{"formula": "C15 W2Zr", "case": "niobium on the tungsten site, 1 in 16", "xc": "r2SCAN meta-GGA", "N(E) within ~0.4 eV of EF [states/eV per atom]": 0.485}
{"formula": "Pt2S3Te", "sg": "P3m1, #156", "case": "nitrogen on the sulfur site (site 2 of 3), 1 in 12", "xc": "PBE+D3(BJ)", "N(E) within ~0.4 eV of EF [states/eV per atom]": 0.277}
{"formula": "CNTi2", "sg": "R-3m, #166", "case": "oxygen on the nitrogen site, 1 in 7", "xc": "r2SCAN meta-GGA", "N(E) within ~0.4 eV of EF [states/eV per atom]": 0.319}
{"formula": "ruthenium dioxide (RuO2)", "sg": "P42/mnm, #136", "case": "fluorine on the oxygen site, 1 in 16", "xc": "DFT (PBE)", "N(E) within ~0.4 eV of EF [states/eV per atom]": 0.609}
{"formula": "hexagonal barium cobaltite", "case": "strontium on the barium site, 16.7% Sr", "xc": "r2SCAN meta-GGA", "remark": "doubtful: the cells may differ in a second way, such as a distortion that only some of them made, so their differences needn't come from the stated change", "N(E) within ~0.4 eV of EF [states/eV per atom]": 0.348}
{"formula": "GeNiPtSi", "sg": "Pmn21, #31", "case": "lead on the platinum site, 1 in 8", "xc": "r2SCAN meta-GGA", "N(E) within ~0.4 eV of EF [states/eV per atom]": 0.333}
{"formula": "C15 Cr2Nb", "case": "titanium on the chromium site, 1 in 16", "xc": "r2SCAN meta-GGA", "N(E) within ~0.4 eV of EF [states/eV per atom]": 0.821}
{"formula": "tetragonal diplatinum silicide", "case": "neutral platinum-on-silicon antisite defect, 24-atom cell", "xc": "DFT (PBEsol)", "N(E) within ~0.4 eV of EF [states/eV per atom]": 0.392}
{"formula": "GdY5", "sg": "Amm2, #38", "xc": "r2SCAN meta-GGA", "N(E) within ~0.4 eV of EF [states/eV per atom]": 0.956, "spin polarisation near the Fermi level [%]": 1.64, "maximum atom-resolved spin moment [μ_B]": 7.722}
{"formula": "C16 Zr2Ni", "sg": "I4/mcm", "case": "Pt substituting for Ni, 25% Pt", "xc": "DFT (PBEsol)", "N(E) within ~0.4 eV of EF [states/eV per atom]": 1.200}
{"formula": "Cl6CrCs2Fe", "sg": "C2/m, #12", "xc": "r2SCAN meta-GGA", "remark": "doubtful", "N(E) within ~0.4 eV of EF [states/eV per atom]": 0.315, "spin polarisation near the Fermi level [%]": 4.36}
{"formula": "MoS2Se2Ti", "sg": "P3m1, #156", "case": "neutral selenium-on-sulfur antisite defect (site 4 of 4), 36-atom cell", "xc": "GFN1-xTB (tight binding)", "remark": "doubtful: it relaxed to a cell whose proportions differ from the given one's by over 8%", "N(E) within ~0.4 eV of EF [states/eV per atom]": 0.455}
{"formula": "BaFe2Se3", "sg": "Cmcm, #63", "xc": "DFT (PBEsol)", "N(E) within ~0.4 eV of EF [states/eV per atom]": 0.688}
{"formula": "WMoGeSi3", "sg": "Cm", "xc": "SCAN", "N(E) within ~0.4 eV of EF [states/eV per atom]": 0.107}
{"formula": "Ni2MnAl", "sg": "P4/mmm", "xc": "DFT (PBEsol)", "N(E) within ~0.4 eV of EF [states/eV per atom]": 0.581, "spin polarisation near the Fermi level [%]": -35.44, "maximum atom-resolved spin moment [μ_B]": 3.174}
{"formula": "C5Si4Ta", "sg": "P3m1, #156", "case": "indium on the silicon site (site 4 of 4), 1 in 28", "xc": "r2SCAN meta-GGA", "N(E) within ~0.4 eV of EF [states/eV per atom]": 0.176}